First-principles data

At the RPBE//r²SCAN+rVV10 level, the etch step (*O)2(*S)SiF + HF(g) + H2O(g) → (*O)(*S)SiF2 + *OH + H2O(g) (HF breaking the Si-O back bond, with H2O as the proton's relay; S in place of one of the site's O neighbours) on α-cristobalite SiO2(101) with 4.9 single silanols per nm² (1.63 nm² cell) (remark: not checked against measurements) shows a co-adsorption energy of both molecules before reaction (negative if bound) of -0.60 eV, a reaction energy (from the separated reactants to the separated products) of 0.40 eV, a reaction energy (from the separated reactants to the separated products, at the best site found) of -0.03 eV and a reaction energy (from the separated reactants to the adsorbed products, before desorption) of 0.43 eV.